Sr2TiSnO6 in P4/mmm, at 4 GPa by LDA -> a-axis length 5.535 angstrom, cell parameter along the c axis 3.930 angstrom, theoretical density 6.038 g cm⁻³, mean nearest-neighbour distance 2.096 angstrom
TiSn4S8Se2 in P3m1 by rev-vdW-DF2 -> theoretical density 4.531 g cm⁻³, mean nearest-neighbour distance 2.584 angstrom, a-axis length 3.671 angstrom, cell parameter along the c axis 29.43 angstrom, ⟨d⟩ from the Ti site to its 6 NNs 2.488 angstrom
Ta2Nb2VMoN6 in P-6, +3% uniaxial strain along [0001] by r2SCAN -> strain energy E_s 16.04 meV atom⁻¹, uniaxial tensile stress (negative in compression) 15.18 GPa
Cd3Mg4O7 in Imm2, -1% uniaxial strain along [010] by PBEsol -> calculated minimum direct band gap 1.190 eV
Ga4P3As in R-3m by GFN1-xTB (tight binding) -> volume per atom 18.8 Å^3/atom
TaMoN2 in Imm2 by PET-OMAD-S (machine-learned potential) -> volume per atom 10.2 Å^3/atom
Re3FeSi4 in R3 by PBE -> volume per atom 13.2 Å^3/atom
Sn5SSe4 in Immm by r2SCAN -> volume per atom 26.7 Å^3/atom
Li2NiIn in P-43m by PBE -> magnetic moment 0.00 μB/atom
Zn2In2O5 in P6_3/mmc by MACE-MPA-0 (machine-learned potential) (remark: without LO-TO splitting) -> highest Γ-point phonon frequency 642 cm⁻¹
La2RuSbO6 in Fm-3m by LDA -> formation energy from the elements -2.22 eV per atom
NiCu in P-6m2 by PBEsol -> formation energy from the elements 0.02 eV per atom